Calculated properties

- gaseous Ti(vinyl)(NMe2)3, name: tris(dimethylamido)(vinyl)titanium: binary-encounter-Bethe (BEB) theory on Hartree-Fock orbitals with an ωB97M-V threshold (remark: not checked against measurements) peak electron-impact total ionization cross section (TICS) 31.6 Å², electron energy E_max at peak ionization cross section 76 eV
- gaseous BrF5, name: bromine pentafluoride: binary-encounter-Bethe (BEB) theory on G0W0 levels//ωB97X-D3(BJ) (remark: this method missed its lab check) peak electron-impact total ionization cross section (TICS) 9.20 Å²
- gaseous ReOCl2, name: dichlorooxorhenium: binary-encounter-Bethe (BEB) theory on G0W0 levels//ωB97X-D3(BJ) (remark: not checked against measurements) peak electron-impact total ionization cross section (TICS) 13.2 Å², electron energy E_max at peak ionization cross section 74 eV
- gaseous SiOClBr, name: bromochlorooxosilicon: binary-encounter-Bethe (BEB) theory on G0W0 levels//ωB97X-D3(BJ) (remark: this method missed its lab check) peak electron-impact total ionization cross section (TICS) 11.2 Å²
- gaseous BH2I, name: iodoborane: binary-encounter-Bethe (BEB) theory on G0W0 levels//ωB97X-D3(BJ) (remark: this method missed its lab check) peak electron-impact total ionization cross section (TICS) 8.24 Å²
- gaseous Mo(O)H2, name: dihydridooxomolybdenum: binary-encounter-Bethe (BEB) theory on G0W0 levels//ωB97X-D3(BJ) (remark: not checked against measurements) peak electron-impact total ionization cross section (TICS) 7.57 Å², electron energy E_max at peak ionization cross section 76 eV
- gaseous Ta(vinyl)Cl4, name: tetrachloro(vinyl)tantalum: binary-encounter-Bethe (BEB) theory on G0W0 levels//ωB97X-D3(BJ) (remark: not checked against measurements) peak electron-impact total ionization cross section (TICS) 23.3 Å², electron energy E_max at peak ionization cross section 69 eV
- gaseous GaClBr2, name: dibromochlorogallium: binary-encounter-Bethe (BEB) theory on Hartree-Fock orbitals with an ωB97M-V threshold (remark: this method missed its lab check) peak electron-impact total ionization cross section (TICS) 12.9 Å²